DFT results

cubic ZnCuRhHf in F4̄3m, cubic, (110) surface, 4.4 Å slab
functional: HSE
electronic DOS in a window of about ±0.2 eV centered on the Fermi energy: 0.622 states/eV per atom

tetragonal PdPt₄Fe₅ in P4/mmm, tetragonal
functional: HSE03
net magnetic moment μ: 1.8 μ_B/atom

trigonal AgNbTaS₄ in P3m1, trigonal, 2D form, 1 monolayer
functional: rVV10
ΔE_f: -0.9 eV per atom

LaRuPdSi2 in I-4m2, (100) surface, 12.3 Å film
functional: HSE
WF: 4.1 eV

cubic Sr₂NaO₆I in Fm3̄m, cubic
functional: MACE-MPA-0 (machine-learned potential)
longitudinal wave speed c_L in a polycrystal: 5.394 km s⁻¹
transverse elastic wave velocity in the polycrystal: 3.156 km s⁻¹
Debye temperature Θ_D from the average sound velocity: 433.6 K

tetragonal PtIr₂Fe in I4̄m2, tetragonal
functional: HISS
net magnetic moment μ: 1.0 μ_B/atom

monoclinic ordered Al₂Te₁.₅S₁.₅ in Cm, monoclinic
functional: PET-OMat-S (machine-learned potential)
bulk modulus: 27 GPa

triclinic CaSbO₄ in P1̄, triclinic
functional: HSE
a-axis lattice constant: 5.213 Å
cell parameter along the b axis: 5.559 Å
cell parameter along the c axis: 6.218 Å
density ρ: 4.406 g/cm^3
average nearest-neighbor distance: 1.906 Å
min. internuclear distance: 1.420 Å

Ga2SnTe in I-42d, (110) surface, 6.5 Å film
functional: r²SCAN
average nearest-neighbor distance: 2.678 Å
film thickness (nucleus to nucleus): 5.714 Å
min. internuclear distance: 2.626 Å

tetragonal Ga₃AuSc₄ in P4/mmm, tetragonal, neutral antisite Au on the Ga sublattice (site 2 of 2), 32-atom host supercell, chemical potentials taken from the elemental phases
functional: OFR2
remark: doubtful: it includes the strain energy of another functional's geometry
formation enthalpy: -0.6 eV

monoclinic W₄Nb in C2/m, monoclinic
functional: BEEF-vdW
electronic DOS in a window of about ±0.2 eV centered on the Fermi energy: 0.398 states/eV per atom

orthorhombic AlZn₂Rh₃ in Cmmm, orthorhombic, neutral Zn vacancy (site 3 of 3), 36-atom host supercell, chemical potentials taken from the elemental phases
functional: HSE
remark: doubtful: it includes the strain energy of another functional's geometry
formation enthalpy: 3.3 eV